Calculated properties

[HSE06 (partly with r²SCAN force constants) + T-matrix] C (space group Fd-3m), Zn on C's site, charge -2 (remark: not checked against measurements; from a small supercell, whose images affect the defect strongly): frequency of resonant phonon scattering = 8.1 THz
[PBEsol (partly with r²SCAN force constants) + T-matrix] diamond cubic elemental silicon, substitutional iron impurity, net charge: -1, unpaired electrons: 1 (remark: not checked against measurements; leaves out scattering by the defect's spin or reorientation; rough, as its electronic state depends on the k-points): frequency of resonant phonon scattering = 1.6 THz
[r²SCAN + T-matrix] zinc-blende indium monoarsenide (space group No. 216), hydrogen dopant on an arsenic site, q = +2, H displaced from the lattice site on relaxation, similar to a vacancy–interstitial complex (remark: not checked against measurements; the defect's scattering is probably a little low; a weak resonance can come from the cell's size; the host's gap nearly or wholly closes in this functional): frequency of resonant phonon scattering = 2.4 THz
[PBEsol (partly with r²SCAN force constants) + T-matrix] diamond-cubic germanium (space group No. 227), silicon in an interstitial position, q = +2 (remark: not checked against measurements; from a small supercell, whose images affect the defect strongly; the host's gap nearly or wholly closes in this functional): frequency of resonant phonon scattering = 3.6 THz
[PBEsol (partly with r²SCAN force constants) + T-matrix] alpha-aluminum(III) oxide (space group No. 167), tantalum dopant on an aluminum site, q = +2 (remark: not checked against measurements; the defect's scattering is probably a little low; a weak resonance can come from the cell's size): frequency of resonant phonon scattering = 3.3 THz
[r²SCAN + T-matrix] zinc-blende boron monophosphide (space group No. 216), nickel in an interstitial position, zero net charge (remark: not checked against measurements): frequency of resonant phonon scattering = 2.8 THz
[HSE06 (partly with r²SCAN force constants) + T-matrix] w-indium mononitride, hydrogen dopant on a nitrogen site, q = +2 (remark: not checked against measurements; the defect's scattering is probably a little low; a weak resonance can come from the cell's size; rough, as an atom is too loosely held to be harmonic): frequency of resonant phonon scattering = 1.5 THz
[r²SCAN + T-matrix] magnesium monoxide (MgO) (space group No. 225), lead dopant on a magnesium site, zero net charge (remark: not checked against measurements): frequency of resonant phonon scattering = 2.9 THz
[PBEsol (partly with r²SCAN force constants) + T-matrix] BN (space group F-43m), interstitial F, charge -1 (remark: not checked against measurements; the defect's scattering is probably a little low; a weak resonance can come from the cell's size): frequency of resonant phonon scattering = 8.2 THz
[r²SCAN + T-matrix] zinc-blende GeSi, calcium dopant on a germanium site, chemically ordered cell, net defect charge -2, Ca relaxes away from the substitutional site (remark: not checked against measurements; the real, disordered material conducts heat much less well; rough, as an atom is too loosely held to be harmonic): frequency of resonant phonon scattering = 1.7 THz
[HSE06 (partly with r²SCAN force constants) + T-matrix] w-aluminium nitride, manganese dopant on an aluminum site, net charge: -1, number of unpaired electrons: 5 (remark: not checked against measurements; the defect's scattering is probably a little low; a weak resonance can come from the cell's size; leaves out scattering by the defect's spin or reorientation): frequency of resonant phonon scattering = 5.0 THz
[r²SCAN + T-matrix] 4H-SiC (space group P63mc), interstitial N, 4H polytype, neutral, 1 unpaired electron (remark: not checked against measurements; leaves out scattering by the defect's spin or reorientation): frequency of resonant phonon scattering = 6.5 THz
[r²SCAN + T-matrix] ZnInGaO4 (space group R3m), Pt on Zn's site, ordered model, charge +2, 2 unpaired electrons (remark: not checked against measurements; the defect's scattering is probably a little low; a weak resonance can come from the cell's size; leaves out scattering by the defect's spin or reorientation; the real, disordered material conducts heat much less well): frequency of resonant phonon scattering = 1.2 THz
[r²SCAN + T-matrix] zinc-blende indium monophosphide, vanadium dopant on an indium site, neutral charge state, spin magnetic moment 2 μB (remark: not checked against measurements; leaves out scattering by the defect's spin or reorientation): frequency of resonant phonon scattering = 3.0 THz
[r²SCAN + T-matrix] B3 aluminum monophosphide, arsenic dopant on an aluminum site, zero net charge (remark: not checked against measurements): frequency of resonant phonon scattering = 2.5 THz
[PBEsol (partly with r²SCAN force constants) + T-matrix] wurtzite gallium mononitride (space group No. 186), selenium dopant on a nitrogen site, q = +1 (remark: not checked against measurements; the defect's scattering is probably a little low; a weak resonance can come from the cell's size): frequency of resonant phonon scattering = 3.1 THz
[PBEsol (partly with r²SCAN force constants) + T-matrix] wurtzite beryllium monoxide (space group No. 186), silicon dopant on a beryllium site, zero net charge (remark: not checked against measurements; rough, as a distortion around the defect is nearly unstable): frequency of resonant phonon scattering = 2.7 THz